DFT results

Task: estimate the DFT (r2SCAN) result for the zirconium iridium silicide ZrIrSi (Pnma).
Answer: density of states N(E) averaged over approximately EF ± 0.4 eV 0.501 states/eV per atom, arithmetic mean of the Voigt and Reuss shear moduli 120.0 GPa, Hill-averaged Young's modulus 303.9 GPa, Voigt-Reuss-Hill Poisson ratio ν_VRH 0.266, longitudinal sound speed in the polycrystalline material 5.921 km s⁻¹ and vt (polycrystal) 3.344 km s⁻¹

Q: What does DFT (r2SCAN) give for YScV2O8 (I-4)?
A: The lattice parameter a is 4.941 Å, the lattice constant c is 10.91 Å, the calculated density is 4.533 g/cm^3, the mean distance to the closest neighbouring atom is 1.816 Å, the minimum first-shell distance around Sc is 2.231 Å and the largest Sc–ligand distance in the first coordination shell is 2.287 Å.

Q: What does PET-OMat-S (machine-learned potential) give for intermetallic Ta2W4Nb (R-3m)?
A: The arithmetic mean of the Voigt and Reuss shear moduli is 80.52 GPa, the Hill-averaged Young's modulus is 217.5 GPa, the C11 is 345.3 GPa, the C12 is 189.1 GPa, the C13 is 193.1 GPa and the C33 is 345.5 GPa.

Task: estimate the DFT (r2SCAN) result for the potassium magnesium silver telluride KMgAgTe2 (I-4m2).
Answer: mean atomic volume 31 Å^3/atom

Task: estimate the hybrid DFT (HSE06) result for Cu2 S2 Se2 Si1 Zn1 (Fmm2).
Answer: computed minimum direct band gap 1.988 eV

Q: What does DFT-PBEsol give for the strontium silver lead sulfide SrAg2PbS4 (I-42m)?
A: The mean atomic volume is 23 Å^3/atom.

Q: What does MS0 give for the titanium tantalum nitride Ti3TaN (Pm-3m)?
A: The ΔHf is -0.8 eV atom⁻¹.

Task: estimate the r²SCAN+D3(BJ) result for Zr2SnPtSe8 (P3m1) (+3% biaxial strain in the (0001) plane).
Answer: strain-induced change in total energy 19.18 meV atom⁻¹ and average in-plane stress (tensile positive) 3.986 GPa

Task: estimate the DFT-PBEsol result for intermetallic ZrZn2 (P-62m) (remark: doubtful: the average over energy may be far from the value at the Fermi level itself, and can even change the other way).
Answer: density of states N(E) averaged over approximately EF ± 0.2 eV 0.369 states/eV per atom

Q: What does hybrid DFT (HSE06) give for LiYS2 (I41/amd)?
A: The computed Eg is 2.9 eV.

Q: What does GFN1-xTB (tight binding) give for the tin lead silicide Sn2PbSi5 (P-42m) (uniaxially strained by -2.25% along [001])?
A: The lowest optical phonon frequency at Γ (imaginary shown as negative) is 26.03 cm⁻¹.

Task: estimate the r²SCAN+D3(BJ)-ATM result for Zn2SiO4 (zinc orthosilicate) (I-42d) (remark: without LO-TO splitting).
Answer: highest optical phonon frequency at Γ 932 cm⁻¹

Task: estimate the DFT (r2SCAN) result for Ag1 Br1 I5 Na2 Y1 (P1).
Answer: Debye temperature ΘD from the average sound velocity 110.2 K

Task: estimate the DFT-PBEsol result for the barium tungsten oxide Ba2WO5 (Pnma) (uniaxially strained by +2% along [001]).
Answer: strain-induced change in total energy 2.240 meV atom⁻¹ and stress along the uniaxial loading direction (positive for tension) 2.386 GPa

Task: estimate the r²SCAN+D3(BJ) result for the gallium bismuth selenide GaBiSe (P21/m) (remark: without LO-TO splitting).
Answer: highest optical phonon frequency at Γ 256 cm⁻¹

Q: What does r²SCAN+SOC give for intermetallic YRhZn (Cmcm)?
A: The density of states N(E) averaged over approximately EF ± 0.2 eV is 0.479 states/eV per atom.

Task: estimate the rVV10 result for GaAlS2Se (Cm) (-0.5% biaxial strain in the (100) plane).
Answer: lowest optical phonon frequency at Γ (imaginary shown as negative) 87.61 cm⁻¹

Task: estimate the MS2 result for C1 Hf2 N2 Ta1 (I4mm) (using the Hf2ZrCN2 cell parameters).
Answer: density of states N(E) averaged over approximately EF ± 0.2 eV 0.281 states/eV per atom

Task: estimate the PBEsol+DMFT result for CrB-type titanium monoboride.
Answer: maximum long-time d-shell magnetic moment in the paramagnetic phase 0.079 μB, instantaneous d-shell moment (maximum over sites) 1.574 μB and quasiparticle mass enhancement 1.139

Q: What does DFT (r2SCAN) give for Ca3Zn3S4Te2 (P3m1)?
A: The ΔHf is -1.2 eV atom⁻¹.

Q: What does PET-OMat-S (machine-learned potential) give for Sr2Ir2InSi (P4mm)?
A: The ΔHf is -0.5 eV atom⁻¹.

Task: estimate the hybrid DFT (HSE06) result for the magnesium cobalt boride MgCoB (P4/nmm) (remark: doubtful: it includes the strain energy of another functional's geometry).
Answer: ΔHf 0.0 eV atom⁻¹

Q: What does hybrid DFT (HSE06) give for Ca3Ga2O6 (I4/mmm)?
A: The computed Eg is 3.3 eV.

Q: What does hybrid DFT (HSE06) give for epsilon-cobalt monosilicide (uniaxially strained by -1.5% along [111])?
A: The strain-induced change in total energy is 2.559 meV atom⁻¹ and the stress along the uniaxial loading direction (positive for tension) is -5.082 GPa.

Task: estimate the MS-PBEl result for intermetallic CaLa2Ir (R-3m).
Answer: computed Eg 0.0 eV

Task: estimate the DFT (LDA) result for intermetallic Cu2Co2PtNi (P4/mmm).
Answer: density of states N(E) averaged over approximately EF ± 0.4 eV 1.239 states/eV per atom, spin polarisation near the Fermi level -52.95 % and maximum spin magnetic moment on a single atom 1.609 μB

Q: What does rVV10 give for Cd2 Cl5 I1 Mn1 (Cm)?
A: The mean atomic volume is 27 Å^3/atom.

Task: estimate the r²SCAN+rVV10 result for Al3 As1 P1 Sb1 (C222) (uniaxially strained by -3% along [010]).
Answer: computed Eg 1.2 eV

Task: estimate the B3LYP+SOC result for CdIn2GeSbAs3 (Cm) (-0.75% uniaxial strain along [010]).
Answer: computed Eg 0.4 eV

Q: What does SevenNet-l3i5 (machine-learned potential) give for Cs1 Li1 O4 Se1 (F-43m)?
A: The lowest optical phonon frequency at Γ (imaginary shown as negative) is -84.80 cm⁻¹.

Task: estimate the hybrid DFT (HSE06) result for CaPbTi2O6 (P4mm) (remark: doubtful: it relaxed to a cell whose proportions differ from the given one's by over 8%).
Answer: computed minimum direct band gap 4.598 eV

Q: What does PET-OMAD-S (machine-learned potential) give for Al4 As1 P2 Sb1 (I-42m)?
A: The ΔHf is -0.4 eV atom⁻¹.